Crystal, Case, Functional, Remark, Result
gas-phase reaction WF3Cl3 → WF3Cl2 + Cl, -, r2SCAN-D4//PBE0-D3(BJ), -, enthalpy of bond dissociation at 298 K 294.8 kJ mol⁻¹
gas-phase reaction ZrMe4 → ZrMe3 + Me, -, ωB97M-V//PBE0-D3(BJ), not checked against measurements, enthalpy of bond dissociation at 298 K 316.1 kJ mol⁻¹; ΔG_rxn at 298 K and 1 bar 270 kJ mol⁻¹; ΔG_rxn at 500 K and 1 bar 236 kJ mol⁻¹; ΔG_rxn at 700 K and 1 bar 202 kJ mol⁻¹
gas-phase reaction Hf(NEtMe)(OMe)3 → Hf(OMe)3 + NEtMe, -, ωB97M(2)//PBE0-D3(BJ), not checked against measurements, enthalpy of bond dissociation at 298 K 378.7 kJ mol⁻¹
gas-phase reaction As(SiMe3)3 → As(SiMe3)2 + SiMe3, -, PBE0-D3(BJ), -, enthalpy of bond dissociation at 298 K 299.1 kJ mol⁻¹; reaction entropy at 298 K and 1 bar 210 J/(mol K)
the gas-phase reaction CdF2 → CdF + F, -, r2SCAN-D4//PBE0-D3(BJ), -, enthalpy of bond dissociation at 298 K 428.6 kJ mol⁻¹
gas-phase reaction W(NtBu)2(NH2)2 → W(NtBu)2(NH2) + NH2, -, ωB97M-V//PBE0-D3(BJ), not checked against measurements, enthalpy of bond dissociation at 298 K 393.2 kJ mol⁻¹; ΔG_rxn at 298 K and 1 bar 343 kJ mol⁻¹; ΔG_rxn at 500 K and 1 bar 309 kJ mol⁻¹; ΔG_rxn at 700 K and 1 bar 276 kJ mol⁻¹
the gas-phase reaction La(triaz)3 → La(triaz)2 + triaz, "triaz: 1,3-diisopropyltriazenido", r2SCAN-D4//PBE0-D3(BJ), not checked against measurements; the functionals disagree widely, enthalpy of bond dissociation at 298 K 397.3 kJ mol⁻¹
gas-phase reaction YCp3(PH3) → YCp3 + PH3, -, r2SCAN-D4//PBE0-D3(BJ), not checked against measurements, enthalpy of bond dissociation at 298 K 50.2 kJ mol⁻¹
gas-phase reaction GeCl2(OH2) → GeCl2 + H2O, -, CCSD(T)//PBE0-D3(BJ), not checked against measurements, enthalpy of bond dissociation at 298 K 47.6 kJ mol⁻¹
the gas-phase reaction BCl3 → BCl2 + Cl, -, PBE0-D3(BJ), not checked against measurements, enthalpy of bond dissociation at 298 K 488.6 kJ mol⁻¹; reaction entropy at 298 K and 1 bar 146 J/(mol K)
gas-phase reaction PCl2 → PCl + Cl, -, ωB97M(2)//PBE0-D3(BJ), -, enthalpy of bond dissociation at 298 K 320.3 kJ mol⁻¹
gas-phase reaction WCl4(NH2)2 → WCl4(NH2) + NH2, -, r2SCAN-D4//PBE0-D3(BJ), not checked against measurements, enthalpy of bond dissociation at 298 K 215.2 kJ mol⁻¹
gas-phase reaction SnMe3(acac) → SnMe3 + acac, acac: acetylacetonato, ωB97M-V//PBE0-D3(BJ), not checked against measurements, enthalpy of bond dissociation at 298 K 318.6 kJ mol⁻¹; ΔG_rxn at 298 K and 1 bar 261 kJ mol⁻¹; ΔG_rxn at 500 K and 1 bar 221 kJ mol⁻¹; ΔG_rxn at 700 K and 1 bar 181 kJ mol⁻¹
gas-phase reaction TeH(NEtMe) → TeH + NEtMe, -, ωB97M-V//PBE0-D3(BJ), not checked against measurements; spin-orbit coupling is treated only roughly, enthalpy of bond dissociation at 298 K 159.7 kJ mol⁻¹; ΔG_rxn at 298 K and 1 bar 112 kJ mol⁻¹; ΔG_rxn at 500 K and 1 bar 80 kJ mol⁻¹; ΔG_rxn at 700 K and 1 bar 49 kJ mol⁻¹
gas-phase reaction CuCl(C2H4) → CuCl + C2H4, -, CCSD(T)//PBE0-D3(BJ), -, enthalpy of bond dissociation at 298 K 177.5 kJ mol⁻¹
the gas-phase reaction InFCl2 → InCl2 + F, -, ωB97M-V//PBE0-D3(BJ), not checked against measurements, enthalpy of bond dissociation at 298 K 439.1 kJ mol⁻¹; ΔG_rxn at 298 K and 1 bar 399 kJ mol⁻¹; ΔG_rxn at 500 K and 1 bar 371 kJ mol⁻¹; ΔG_rxn at 700 K and 1 bar 344 kJ mol⁻¹
the gas-phase reaction TaO(NEt2)3 → TaO(NEt2)2 + NEt2, -, PBE0-D3(BJ), not checked against measurements, enthalpy of bond dissociation at 298 K 370.0 kJ mol⁻¹; reaction entropy at 298 K and 1 bar 217 J/(mol K)
the gas-phase reaction PCl2(hmds) → PCl2 + hmds, hmds: bis(trimethylsilyl)amido, PBE0-D3(BJ), not checked against measurements, enthalpy of bond dissociation at 298 K 347.2 kJ mol⁻¹; reaction entropy at 298 K and 1 bar 222 J/(mol K)
gas-phase reaction Ni(acac)2 → Ni(acac) + acac, acac: acetylacetonato, ωB97M(2)//PBE0-D3(BJ), not checked against measurements; a ground state's spin is unsure, enthalpy of bond dissociation at 298 K 373.9 kJ mol⁻¹
gas-phase reaction Mo(NtBu)2Br2 → Mo(NtBu)2Br + Br, -, PBE0-D3(BJ), -, enthalpy of bond dissociation at 298 K 351.7 kJ mol⁻¹; reaction entropy at 298 K and 1 bar 151 J/(mol K)
gas-phase reaction SnH2Et2 → SnH2Et + Et, -, ωB97M(2)//PBE0-D3(BJ), -, enthalpy of bond dissociation at 298 K 276.4 kJ mol⁻¹
gas-phase reaction Cr(vtms)(CO)5 → Cr(vtms)(CO)4 + CO, vtms: vinyltrimethylsilane, CCSD(T)//PBE0-D3(BJ), the program warned about an electronic state, enthalpy of bond dissociation at 298 K 122.2 kJ mol⁻¹
gas-phase reaction Sc(NEtMe)3 → Sc(NEtMe)2 + NEtMe, -, ωB97M-V//PBE0-D3(BJ), not checked against measurements, enthalpy of bond dissociation at 298 K 367.3 kJ mol⁻¹; ΔG_rxn at 298 K and 1 bar 306 kJ mol⁻¹; ΔG_rxn at 500 K and 1 bar 263 kJ mol⁻¹; ΔG_rxn at 700 K and 1 bar 221 kJ mol⁻¹
gas-phase reaction B(OH)2 → B(OH) + OH, -, ωB97M(2)//PBE0-D3(BJ), not checked against measurements, enthalpy of bond dissociation at 298 K 410.9 kJ mol⁻¹